* freestanding ZrO2 membrane with (001) faces and 6 cation layers, derived from the polar oIII polymorph (Pca2_1), polar axis c, with 1 × (O added as a peroxide) on each face per 27 Å² cell, faces named by its polarization as cut: r2SCAN+rVV10 (remark: not checked against measurements; the film left that phase as it relaxed, and what it became depends on the search; rough, as the bare film leaves this phase) reaction energy per O added to the bare film as a peroxide from O2 (negative if favourable) 0.006 eV